Formula & System & Functional & Remark & ¹⁷O quadrupolar coupling constant C_Q [MHz] & Quadrupolar asymmetry parameter η_Q \\
\hline
InGaZnO4 (amorphous) & O atom (bonded to 3 In and 1 Ga; 2.99 Å from the defect) at interstitial H (charge -1; as H on metal; nearest metals Zn at 1.6 Å, Zn at 1.8 Å, Ga at 2.6 Å, Zn at 2.7 Å and In at 3.2 Å) & r2SCAN & such values missed their lab check; a learned potential made the glass; usually not the lowest form at this charge & -2.67 & 0.82 \\